Computed values

interstitial Cu in a-SiOₓ with stoichiometry parameter x = 1.5 (charge: 0, configurational average over supercells) was studied in DFT-r2SCAN (remark: the glass is a bond-switching model), where its net magnetic moment (spin) before the hop equals 1 μ_B, its distance from Cu to its nearest atom at the start of migration equals 2.10 Å and its strain energy of the glass in the initial state of migration equals 0.89 eV.